Computed values

Zr3Nb3SiAs2 [P-62m]; AM05; theoretical band-gap energy: 0.00 eV
Cs2Sn2Cl5I [Amm2], -2% biaxial strain in the (001) plane; HSE; theoretical band-gap energy: 1.84 eV
Cs2NaInH6 [Fm-3m], at 3 GPa; PBEsol+D3(BJ)-ATM; theoretical band-gap energy: 1.35 eV
Sc3In3Ga2N8 [P2/m]; r2SCAN+D3(BJ); theoretical band-gap energy: 1.83 eV
CN6O [Pnma], P = 2 GPa; LDA; theoretical band-gap energy: 3.39 eV
Hg2Zn3STe4 [R3m]; HISS; theoretical band-gap energy: 0.82 eV
Ba3SrGa4Si4 [P-6m2], -2.25% strain along [0001], no Poisson relaxation; HISS; theoretical band-gap energy: 0.00 eV
Pt3Al [Pm-3m], -3.6% biaxial (001) strain at constant perpendicular cell length; GGA-PBEsol; theoretical band-gap energy: 0.00 eV